DFT results

formula, system, theory, remark, result
C2H2 adsorbed on the Ir(100) surface, -, optB88-vdW//rev-vdW-DF2, the same calculation in rev-vdW-DF2 missed its lab check, "surface binding energy of the adsorbate, Eb (negative if bound) -3.55 eV; formation energy referenced to gas-phase CH4 and H2 0.88 eV"
amorphous In-Ga-O with In:Ga = 1:5, "Ga atom (bonded to 4 O; 2.50 Å from the defect) at an O vacancy with one H 2.2 Å away (charge -1; as H on metal; the missing O was bonded to 3 Ga; the metals nearest to the vacant site are Ga at 1.5 Å, Ga at 1.6 Å, Ga at 2.2 Å, In at 3.2 Å and Ga at 3.4 Å)", DFT (r2SCAN), "such values missed their lab check; a learned potential made the glass; metals trap two of the electrons, and in HSE06 such forms are almost never as stable as charge +1", ⁷¹Ga NMR quadrupolar coupling parameter C_Q 8.9 MHz; EFG asymmetry parameter η 0.28
solid Mn(C5H5)(C3F4)(CO)2 (C3F4 has SMILES FC(F)=C=C(F)F), "molecular solid, P-1, 2 f.u. per primitive cell", rev-vdW-DF2, "this method missed its lab check on differences between like compounds; melting and decomposition are ignored; this method overstates metal-organics' vapor pressures, on average over tenfold; this functional's sublimation energies depend on the pseudopotentials", "log10 VP (Pa, 0 °C) -0.7; log10 VP (Pa, 25 °C) 0.7; log10 VP (Pa, 50 °C) 2.0; log10 VP (Pa, 100 °C) 3.9; sublimation temperature T_sub at a vapour pressure of 1 mmHg 327 K"
4H-silicon carbide, "nearest-neighbor Mg_Si–C_Si pair, 4H polytype, charge -1, spin 1/2, on the quasi-cubic site of Si and the quasi-cubic site of Si, about C1 symmetry, nucleus: C with 3 Si at 1.82 to 1.83 Å and 1 Mg at 2.08 Å, 3.42 Å from the atom with the most spin", DD-PBE0 on HSE06 geometries, -, Voronoi spin population of the atom 0.027 electrons
Y2O3 in the amorphous state, "reaction Y-O + HCl → Y-Cl + H-O of one molecule with one Y-O bond, single 2.32 Å bond picked for low TS energy, attacked Y 6-fold coordinated by O, leaving O 3-fold coordinated by Y with its other bonds at 96° and 131° to this one", rev-vdW-DF2 on r2SCAN+rVV10 geometries, the same calculation in r2SCAN+rVV10 missed its lab check on reaction energies; a learned potential made the glass; other bonds change too; the search is unsure in glasses with a metal; the molecule falls apart with no barrier, E(product) − E(empty glass) − E(free molecule) -1.09 eV
bare β-Ga2O3(010), "surface Ga atom (bonded to 3 O, and to Cl of the adsorbate; 0.1 Å below the adsorbate-free surface's top heavy atom; Ga-O 1.81 to 1.87 Å, Ga-adsorbate Cl 2.31 Å) beside reacted SiMe3Cl (split into C3H9Si (on O) and Cl (on Ga)), coverage 0.73 per nm²", r2SCAN ΔSCF on r2SCAN+rVV10 geometries, "its lab check passed, but had no case like this; the surface is metastable, as it has a lower form; other products may be lower", Ga 2p3/2 binding energy shift relative to the substrate peak 0.89 eV; initial-state contribution to the Ga 2p3/2 core-level shift relative to the substrate peak 0.96 eV; final-state component of the Ga 2p3/2 CLS (referenced to the substrate line) -0.07 eV
Hf on the Zn site at the 180° domain boundary on the (21-30) plane in wurtzite ZnO, "IDB*, kink density 1 per 2.5 cells, wall displacement via kink migration, charge +2, wall coverage one defect per 89 Å²", r2SCAN on r2SCAN+rVV10 geometries, not checked against measurements, energy barrier for moving the defect-free domain wall over the same wall area 0.486 eV
SiO2 on the polar faces of Al0.25Ga0.75N, "interstitial H (charge +1; 5.1 Å into the Al0.25Ga0.75N from the interface at the N face (000-1) of Al0.25Ga0.75N; nearest its centre are H at 0.0 Å, N at 1.0 Å and Ga at 2.0 Å) in a stack", PBEsol on HSE06 geometries, atoms' shifts narrowly missed their lab check; one small model of the interface, "defect-induced Ga 2p BE shift in the initial-state approximation (one atom, 3.3 Å from the defect center) 0.30 eV; defect-induced Al 2p BE shift in the initial-state approximation (one atom, 3.3 Å from the defect center) 0.33 eV; defect-induced N 1s BE shift in the initial-state approximation (one atom, 3.3 Å from the defect center) 0.28 eV; defect-induced N 1s BE shift in the initial-state approximation (one atom, 3.4 Å from the defect center) 0.29 eV"